Computed values

- Cu2O(100) with 5.6 bridging OH per nm² (a model of copper's native oxide) versus amorphous SiO2 with 4.1 OH per nm², initial uptake of (ethylcyclopentadienyl)(pyrrolyl)ruthenium with no inhibitor, precursor at 10 Pa: transition-state theory on HSE06-D3(BJ)//r²SCAN+rVV10 (no better than guessing on published processes) (remark: r2SCAN+rVV10 missed its lab check on sticking probabilities; first steps on ideal surfaces, not a film's selectivity; one patch of a glass that a learned potential made; the limits are for a further step that takes 1 s or no time; the slab has a lower form; this approach missed its lab check on selectivity; uptake on SiO2 is rough; uptake on oxidised Cu may be too high) lower bound on log10 of the oxidized Cu:SiO2 uptake-rate ratio at 150 °C -10.1, lower bound on log10 of the oxidized Cu:SiO2 uptake-rate ratio at 250 °C -9.2, upper limit of the base-10 logarithm of the uptake rate on oxidised copper relative to SiO2 at 150 °C 6.2, upper limit of the base-10 logarithm of the uptake rate on oxidised copper relative to SiO2 at 250 °C -4.1